DFT results

| crystal | space group | theory | remark | result |
|---|---|---|---|---|
| MgSi23 | Pm-3n | DFT (r2SCAN) | - | mean atomic volume 22.1 A^3/atom |
| MgCd2P2 | P-3m1 | DFT (r2SCAN) | - | energy separation ΔE to the next valence band 0.00 eV |
| Li4LaCu3F12 | Im-3 | r2SCAN+U | - | electronic density of states at the Fermi level N(E_F) 0.76 per eV per atom |
| Zr4RuZn3 | P4/mmm | DFT (r2SCAN) | - | interband ε_2 at 0.5 eV 49; interband ε_2 at 0.75 eV 37; interband ε_2 at 1 eV 37; interband ε_2 at 1.25 eV 30; interband ε_2 at 1.5 eV 29; interband ε_2 at 2 eV 25 |
| Sc2Pd2In | P4/mbm | DFT (r2SCAN) | metallic, and in good metals electrons carry most of the heat | bulk-to-shear modulus ratio 2.65; longitudinal speed of sound 4.73 km/s; transverse sound velocity 2.37 km/s; average elastic wave velocity v_m 2.66 km/s; θ_D 297 K; κ_L,min 0.74 W/mK |
| CaTiV(PO4)3 | Cc | r2SCAN+U | - | d_NN(P–O) 1.50 angstrom; d_NN(Ti–O) 1.89 angstrom; d_NN(V–O) 1.93 angstrom; d_NN(Ca–O) 2.35 angstrom |
| CaLaNi2Sb2 | P63/mmc | DFT (r2SCAN) | - | intensity reflection coefficient at 450 nm 31 %; intensity reflection coefficient at 550 nm 38 %; intensity reflection coefficient at 633 nm 47 %; intensity reflection coefficient at 650 nm 47 % |
| Rb4LaNp3S8 | R-3m | r2SCAN+rVV10 | - | site-resolved magnetic moment (Np) 3.67 μB |
| CaP2S6 | C2/c | DFT (r2SCAN) | - | C44 11.1 GPa; C55 4.9 GPa; C66 10.4 GPa; C15 2.7 GPa; C25 0.0 GPa; C35 0.9 GPa |
| Ti4SbN2S | P-6m2 | DFT (r2SCAN) | - | electronic density of states at the Fermi level N(E_F) 0.47 per eV per atom |
| Y5In2Sn | I4/mcm | DFT (r2SCAN) | - | mean atomic volume 28.9 A^3/atom |
| Na2BiSbO4 | C2 | DFT (r2SCAN) | - | mean atomic volume 15.4 A^3/atom |
| RhAs2 | Pnnm | DFT (r2SCAN) | - | ρλ figure of merit along the worst transport axis 32.5 ×10⁻¹⁶ Ω m² |
| W2Ru5GaB2 | P4/mbm | DFT (r2SCAN) | - | interband ε_2 at 3 eV 24; interband ε_2 at 5 eV 16 |
| Ba2BiPaS6 | C2/m | r2SCAN shifted to the HSE06 gap + SOC | - | theoretical absorption onset relative to the band gap 0.13 eV; direct absorption edge (α = 10 μm⁻¹) 2.53 eV; optical absorption coefficient for vertical transitions at a wavelength of 589 nm 0.00 per μm; theoretical maximum power conversion efficiency of a 0.5 μm thick solar cell from direct absorption 13.4 % |
| TlGaO2 | Ima2 | DFT (r2SCAN) | - | hole effective mass along the a axis 0.99 m0; hole eff. mass (c direction) 1.6 m0; hole mass along the b-axis 4.9 m0 |
| NH4TlCl3 | P1 | r2SCAN+rVV10 | - | theoretical direct band gap with SOC 2.39 eV |
| SrLa6In5 | Immm | DFT (r2SCAN) | - | free-carrier plasma frequency 2.00 eV; v_F,rms 2.45 ×10⁵ m/s; ρλ 33.4 ×10⁻¹⁶ Ω m²; lowest plasma frequency ω_p 1.81 eV; plasma frequency along the direction where it is highest 2.10 eV; ρλ product along the best axis 29.9 ×10⁻¹⁶ Ω m² |
| Ir2AuSi4 | R-3m | DFT (r2SCAN) | - | small-sphere absorption in water over the 400–700 nm range 18 μm²/μm³; small-sphere absorption in water over the 700–1350 nm range 6.9 μm²/μm³ |
| YHfRh | Imma | DFT (r2SCAN) | - | Rh-site V_zz -6.57 ×10²¹ V/m²; Rh quadrupolar asymmetry parameter η_Q 0.89 |
| Cs3Pm2DySe6 | C2/m | r2SCAN+rVV10 | - | formation energy per atom -2.04 eV atom⁻¹ |
| V2SiC | P63/mmc | DFT (r2SCAN) | - | free-carrier plasma frequency 3.49 eV; v_F,rms 3.30 ×10⁵ m/s; ρλ 15.8 ×10⁻¹⁶ Ω m²; lowest plasma frequency ω_p 3.34 eV; plasma frequency along the direction where it is highest 3.56 eV; ρλ product along the best axis 15.2 ×10⁻¹⁶ Ω m² |
| MoRh2Pt | Amm2 | DFT (r2SCAN) | - | average net Bader charge per Mo atom 1.11 e; average net Bader charge per Rh atom -0.25 e; average net Bader charge per Pt atom -0.60 e |
| KSmSe4 | P4/nbm | r2SCAN+rVV10 | - | formation energy per atom -1.38 eV atom⁻¹ |